First-principles data

DFT-PBEsol run on Sr2FeMoO6 (space group Fm-3m), at 4.5 GPa finished: average DOS within approximately ±0.2 eV of the Fermi level = 0.165 states/eV per atom, spin polarisation near the Fermi level = -99.67 %, maximum site-projected spin moment = 3.756 μ_B